Relaxed structures from a DFT study of the aqueous cleavage of the Ge-Ge bond of GeH3-GeH3 (a cluster model of germanium) by acid hydrolysis with H3O⁺; 3 further explicit waters

They can include metastable forms and fragments. Learned potentials proposed many of the starting structures.

The reactants' complex (2 Ge, 15 H and 4 O atoms, charge +1, singlet), relaxed in B3LYP-D4 in a continuum of water:
21
pbc="F F F"
Ge -0.924 -0.674 1.762
Ge 0.534 -2.444 0.947
O -0.999 -0.836 -2.097
O 0.163 1.395 -1.529
O -1.385 2.757 0.014
O 2.349 0.914 -0.252
H -0.151 0.651 1.923
H -2.095 -0.434 0.787
H -1.516 -1.057 3.135
H 1.58 -2.821 2.016
H -0.286 -3.704 0.604
H 1.285 -2.002 -0.327
H -0.34 -1.549 -2.064
H -1.623 -1.048 -1.383
H -0.299 0.505 -1.741
H 1.034 1.195 -1.032
H -0.444 1.939 -0.91
H -1.146 3.698 0.051
H -1.289 2.435 0.926
H 2.412 -0.035 -0.054
H 3.142 1.115 -0.777

The products' complex (2 Ge, 15 H and 4 O atoms, charge +1, singlet), relaxed in B3LYP-D4 in a continuum of water:
21
pbc="F F F"
Ge 2.659 -0.245 -1.068
Ge -1.573 -0.143 -1.84
O 0.086 -1.728 1.404
O 0.255 1.991 0.982
O 1.782 -0.01 0.593
O -1.72 0.299 1.914
H 1.943 0.717 -2.013
H 2.435 -1.728 -1.351
H 4.102 0.138 -0.743
H -2.774 -0.289 -0.888
H -2.046 -0.363 -3.289
H -0.98 1.269 -1.705
H -0.505 -1.188 -1.485
H -0.643 -1.098 1.626
H -0.253 -2.247 0.657
H -0.526 1.494 1.328
H -0.042 2.368 0.138
H 1.146 -0.771 0.885
H 1.225 0.854 0.704
H -2.502 0.257 1.339
H -2.068 0.422 2.812
